At the DFT-HSE06 level, V2Mo2O11 (P-1) shows a calculated band gap E_g of 2.6 eV.